Computed values

With G₀W₀@r2SCAN (with r2SCAN's spin-orbit coupling added), we obtain for ordered MgTe0.25Se0.75 [R3m] a calculated Eg^dir (G0W0+SOC) of 3.12 eV and a calculated G0W0+SOC direct–fundamental gap difference of 0.00 eV.